DFT results

- ordered In0.8Ga0.2As (I-4, No. 82), constrained to the In4GaP5 lattice: PET-OMat-S (machine-learned potential) bulk modulus 86 GPa
- Sc2MoO6 (I-42m, No. 121): DFT (r2SCAN) bulk modulus 158 GPa
- ordered Cs0.5K0.5GeSb (P3m1, No. 156): DFT-PBEsol bulk modulus 28 GPa
- ordered Na0.5Li0.5NbS2 (P-3m1, No. 164): PET-OMat-S (machine-learned potential) bulk modulus 76 GPa
- YAu2Zn5 (Immm): PET-OMAD-S (machine-learned potential) bulk modulus 96 GPa
- ScTaMoIr (F-43m, No. 216), constrained to the TiTaMoIr lattice: DFT-PBEsol bulk modulus 260 GPa
- CsBaHgBi (F-43m, No. 216): DFT-PBEsol bulk modulus 22 GPa
- Ta4OsFe3 (P4/mmm, No. 123): DFT (r2SCAN) bulk modulus 233 GPa
- ordered HgGe0.5Si0.5P2 (I-4, No. 82): DFT (r2SCAN) bulk modulus 80 GPa
- GeTeS4 (P2/m): r2SCAN+D3(BJ) bulk modulus 35 GPa
- La3Al2In4 (C2/m, No. 12): PET-OMAD-S (machine-learned potential) bulk modulus 52 GPa
- BiTeF (P63mc, No. 186): PET-MAD-S 1.6+D3(BJ) (machine-learned potential) bulk modulus 32 GPa
- Co2Cu5Ni5 (C2/m, No. 12): EAM (force field) bulk modulus 156 GPa
- Sc2Pd4ZnIn (C2, No. 5): PET-OMAD-S (machine-learned potential) bulk modulus 128 GPa
- Pb2AlNbO6 (Fm-3m, No. 225), constrained to the Ba2AlNbO6 lattice: SevenNet-l3i5 (machine-learned potential) bulk modulus 138 GPa
- FePd2PtNi4 (Pmmm, No. 47), constrained to the FeCo2PtNi4 lattice: DFT (r2SCAN) bulk modulus 317 GPa